First-principles data

compound & space group & case & functional & remark & net spin magnetic moment per cell [Bohr magnetons] & largest local spin magnetic moment μ$_{spin}$ [Bohr magnetons] \\
\hline
Mg2CdZnO4 & P4mm & Cu substituting for Zn, 1 in 4 & vdW-DF2 & - & 1 & 0.510 \\
MgCdSn2O6 & R3 & N substituting for O (4-fold site), 8.33% N & DFT (LDA) & - & 1 & 0.639 \\
CuPt-ordered Ga$_{0.5}$Al$_{0.5}$As & R3m & Ga$_{As}^{×}$ (next to 1 Al and 3 Ga), 64 atoms per supercell & DFT-r2SCAN & - & 2 & 0.186 \\
aluminum gallium arsenide AlGa$_2$As$_3$ & I-4m2 & V$_{Ga}^{×}$, 54 atoms per supercell & DFT-r2SCAN & doubtful: the moment doesn't fit the electron count, so bands are partly filled on this k-mesh & 1.25 & 0.155 \\
MgSiO3 & C2/m & neutral Mg vacancy, 30-atom cell & DFT-PBEsol & doubtful: the moment doesn't fit the electron count, so bands are partly filled on this k-mesh & 1.786 & 0.518 \\
ZrSnS$_2$Se$_2$ & P3m1 & Sb$_{Sn}$, site fraction 1/4 & DFT (LDA) & doubtful & 0.408 & 0.056 \\
bismuth iron aluminum oxide Bi$_2$FeAlO$_6$ & R3 & Ru$_{Fe}$, site fraction 1/4 & DFT-r2SCAN & not the ground state; doubtful: the moment doesn't fit the electron count, so bands are partly filled on this k-mesh & 14.84 & 4.066 \\
epsilon-GaTe & - & Pb$_{Ga}$ (site 1 of 2), site fraction 1/16 & PBE+D3(BJ) & doubtful: the moment doesn't fit the electron count, so bands are partly filled on this k-mesh & 0.556 & 0.061 \\
Ge$_2$SiN$_4$ & Cc & V$_{Si}^{×}$, 28 atoms per supercell & DFT (LDA) & - & 4 & 0.747 \\
Ga$_2$S$_2$Te & I4$_1$md & As$_{Te}$, dopant: As, 12.5% & DFT-r2SCAN & - & 1 & 0.358 \\
indium gallium oxide InGaO$_3$ & R3c & V$_{In}^{×}$, 40 atoms per supercell & DFT-r2SCAN & - & 3 & 0.510 \\
cubic Cs3AlF6 & Fm-3m & neutral Cs vacancy (6-fold site), 40-atom cell & r²SCAN+D4 & - & 1 & 0.103 \\